First-principles data

Neutral V_N (site 1 of 3) in AlGa2N3 (Cc) (vs. pure elements, 36 atoms/cell) was studied in mBEEF (remark: doubtful: it includes the strain energy of another functional's geometry), where its E_f equals 5.29 eV. Sc3GeTe2 (C2/c) was studied in PET-OMat-S (machine-learned potential), where its mean atomic volume equals 24.2 Å³ per atom. Neutral Mg_i in WMg2SrN4 (Pmn2_1) (vs. pure elements, 32 atoms/cell) was studied in r2SCAN+D3(BJ), where its E_f equals 4.47 eV. Rh2Ca2As (P-1) was studied in DFT-PBEsol, where its DOS within ~0.4 eV of EF equals 0.372 states/eV per atom. Within DFT-HSE06, the (0001) surface of Cu (R-3m) (12.4 Å film) (remark: doubtful: the k-mesh, or the interpolation on it, may be too coarse) is found to have a vacuum work function of 4.59 eV. When Cu (Fm-3m) is measured, the work function is 4.4 eV (clean surface). Ba2CN2BrI (Cm) was studied in DFT-r2SCAN, where its computed widest band gap in the vicinity of the Fermi level equals 4.365 eV and its computed energy separation between the highest filled and lowest empty states equals 4.365 eV. Fe_Sn in zeta′-SnAu5 (sublattice concentration 1/4) was studied in DFT-PBEsol, where its electron spin polarization in an energy window around EF equals -22.51 % and its largest atomic spin magnetic moment equals 3.207 μ_B. Sn5PbSe6 (C2/m) was studied in DFT-PBEsol, where its average bond length from Se to its 6 closest atoms equals 2.988 Å.